Computed values

At the rev-vdW-DF2 level, trigonal WTa₃Se₂Te₆ (#156) (remark: doubtful) shows a density of states within about 0.4 eV of the Fermi energy of 0.628 states/eV per atom. According to PBEsol, Co2MnTi (Fm-3m) has a calculated E_gap of 0.00 eV. According to PBEsol, orthorhombic SrPbZrTiO₆ (#25) has a bulk modulus B0 of 126 GPa. At the revPBE level, cubic Be₃VO₄ (#221) shows a density of states within about 0.4 eV of the Fermi energy of 0.055 states/eV per atom and a maximum local spin moment of 2.380 μB. According to PW91, tetragonal ordered PbHf₀.₅Ti₀.₅O₃ (#99) (at a pressure of 5 GPa) has an atomic volume of 13.2 Å^3/atom. At the PBE level, orthorhombic ScMnB₄ (#55) shows a lattice constant a of 5.783 Å, a b lattice parameter of 11.17 Å and a c lattice constant of 3.257 Å. At the HSE06@PBE level, monoclinic ZrBr₄ (#13) (biaxial ε∥ = +1.5%, (001) plane) shows a calculated lowest direct bandgap of 4.257 eV. At the LDA level, a 2D slab of SnSe (in-plane εxx = εyy = +2%) shows a frequency of the lowest Γ-point optical mode (negative values denote imaginary frequencies) of 50.04 cm⁻¹. At the PBE level, orthorhombic MoAg (#65) shows a density of 10.29 g/cm³, a mean nearest-neighbor separation of 2.661 Å and a shortest center-to-vertex distance in the Ag coordination polyhedron of 2.661 Å. According to optB88-vdW, graphite (C) (P63/mmc) (-0.5% biaxial strain in the (0001) plane) (remark: without LO-TO splitting) has a highest optical phonon frequency at Γ of 1606 cm⁻¹. Measurements on unstrained C (hexagonal graphite, P63/mmc) find a highest zone-centre phonon of 1588 cm⁻¹ (298 K, E1u mode, infrared-active, infrared reflectance). At the LDA level, hexagonal HfC (#186) shows an atomic volume of 13.9 Å^3/atom. At the PBE level, rhombohedral SrPbF₄ (#166) shows an electron band mass of 0.62 m_0.